DFT results

Cs$_{3}$Li$_{2}$GeAs$_{3}$ [C2/m]
functional: rev-vdW-DF2
density: 4.48 g/cm³
energy above competing phases: -7 meV/atom

fergusonite lanthanum niobate
functional: PBEsol
density: 6.03 g/cm³
energy above competing phases: -71 meV/atom
observed: density = 5.906 g/cm³ (monoclinic, powder, X-ray density, XRD unit cell)

CsTaF$_{6}$ (cesium hexafluorotantalate(V)) [R$\bar{3}$]
functional: r2SCAN
density: 4.89 g/cm³
energy above competing phases: -64 meV/atom
cohesive energy: 5.28 eV/atom

Li$_{3}$FeAl$_{2}$O$_{6}$ [P4$_{3}$2$_{1}$2]
functional: r2SCAN+U
density: 2.91 g/cm³
energy above competing phases: 35 meV/atom